Calculated properties

amorphous In-Ga-Zn-O (In:Ga:Zn = 2:1:2), O atom (bonded to 2 In and 1 Zn; 2.85 Å from the defect) at an O vacancy holding one H (charge +1; as H on metal; the missing O was bonded to 3 In and 1 Zn; nearest metals Zn at 1.8 Å, In at 2.2 Å, In at 2.4 Å, In at 2.6 Å and In at 3.2 Å) by DFT-r2SCAN (remark: not checked against measurements; a learned potential made the glass; without the cell's charged background, about 0.2 eV higher per unit of positive charge; with the core hole its sign may differ) -> ΔE_B(O 1s, initial state) with respect to the pristine-film O average -0.56 eV, initial-state ΔBE(O 1s) vs. the same atom without the defect 0.25 eV
clean Ta(110), Ru atom (in C8H10O2Ru; bonded to 6 C, and to Ta of the surface) of the adsorbed product of the step Ru(dmbd)(CO)3 → Ru(dmbd)(CO)2* + CO* (dmbd = 2,3-dimethylbutadiene), 0.81 nm⁻² coverage by PBEsol ΔSCF on r2SCAN+rVV10 geometries (remark: its lab check passed, but had no case like this; its calibration, in a metal, may not carry over; the product may have lower forms; less sure for a transition metal in a compound) -> Ru 3d5/2 core-level binding energy relative to E_F (calibrated against one experimental peak) 280.18 eV
bare AlN(10-10), band of the Si-N stretch of N bonded to three Al and Si (mixed with the skeletal bend at Al bonded to four N; one mode per cell) at the reacting site after the step SiMe3(NMe2) → SiMe3* + NMe2*, 0.9 nm² cell by DFT-PBEsol (remark: not checked against measurements; the product may have lower forms) -> infrared band strength per cell for out-of-plane polarisation 42 km/mol
an O vacancy in amorphous InGaZnO4 of low density (5.24 g/cm³), mean over sites, Fermi level at the conduction band minimum, against ½O2 by HSE06 (relaxed in HSE06) (remark: a learned potential made the glass; not checked against measurements) -> formation energy of the defect in the +2 charge state 3.94 eV, formation energy of the defect in the 0 charge state 3.44 eV